Calculated properties

Q: What does transition-state theory on r2SCAN+rVV10 with PBEsol's prefactor give for a single Nb adatom at a B step (with a triangular microfacet) of Pd(111) (remark: this method missed its lab check on barriers; the adatom is metastable, as it's lower once it enters or rearranges the surface; the slab's magnetism may be an artefact; the prefactor is assumed, and may be tenfold off)?
A: The rate per path of hopping along the step's foot (25 °C) is 290000 s⁻¹, the rate per path of hopping along the step's foot (100 °C) is 7.8e+06 s⁻¹, the rate per path of hopping along the step's foot (250 °C) is 3.4e+08 s⁻¹ and the rate per path of hopping along the step's foot (400 °C) is 2.7e+09 s⁻¹.